Simulation summary

Crystal & Symmetry & System & Functional & Result \\
\hline
MnOTe & Imm2 & biaxially strained by +2% in the (001) plane & GGA-PBEsol & total magnetic moment per atom 0.00 Bohr magnetons per atom \\
SiCl3 & C2/m & +4.5% shear strain between [010] and [100] & LDA & ΔE vs. the undeformed cell 1.308 meV atom⁻¹; shearing stress 0.364 GPa \\